At the VASP (PBEsol with hybrid band edges) level, GaSe, doped with 10^19 cm⁻³ Zn, grown at 900 °C with anion share 1 shows a log₁₀ of the valence-band hole concentration in cm⁻³ of 16.39, a compensating charge density (log10 of the value in cm⁻³) of 18.24 and a supersaturation Δμ of 0.349 eV.

According to r²SCAN+rVV10, indium vanadate (InVO₄) (#63) has an EST(h⁺) of 0.27 eV and an energy of the self-trapped hole level above the valence band maximum of 1.11 eV.

At the the study of a defect (r²SCAN, against HSE06's band edges, with one trapped carrier's self-interaction removed) level, scandium incorporated on the zirconium sublattice in Zr₂ON₂ (#45) shows a defect formation energy at mid-gap under the most favorable growth conditions of 1.18 eV.

According to r²SCAN+rVV10, IrLa(201) (#123) (remark: perhaps lowered by a distortion) has an E_surf of 1.15 J m⁻².